DFT results

| Compound | Space group | Method | Result |
|---|---|---|---|
| Sr2TeS | P6_3/mmc | r2SCAN+rVV10 | electrons per atom (filled shells, Te 5s) 1.8; band centre from the valence band top (filled shells, Te 5s) -9.75 eV; electrons per atom (filled shells, Te 5p) 5.4; band centre from the valence band top (filled shells, Te 5p) -1.31 eV; electrons per atom (filled shells, S 3p) 5.4; band centre from the valence band top (filled shells, S 3p) -2.28 eV |
| Np3O8F2 | P-1 | r2SCAN+rVV10 | mean electron mass 9.90 electron masses |
| Ti2GaKO6 | C2/c | r2SCAN meta-GGA | electrons per atom (filled shells, K 3p) 6.0; band centre from the valence band top (filled shells, K 3p) -10.78 eV; electrons per atom (filled shells, Ga 4s) 0.4; band centre from the valence band top (filled shells, Ga 4s) -5.11 eV; electrons per atom (filled shells, Ga 4p) 0.7; band centre from the valence band top (filled shells, Ga 4p) -2.92 eV |
| C14H14Cl2N2OZn | P-1 | r2SCAN+rVV10 | mean Bader basin volume (N) 13.5 Å³; mean Bader basin volume (H) 6.3 Å³; mean Bader basin volume (Zn) 12.2 Å³; mean Bader basin volume (C) 10.0 Å³; mean Bader basin volume (O) 14.6 Å³; mean Bader basin volume (Cl) 33.6 Å³ |